Calculated properties

At the rev-vdW-DF2 level, antifluorite dirhodium phosphide shows a shortest P-Rh distance of 2.394 Å and a shortest Rh-Rh distance of 2.764 Å.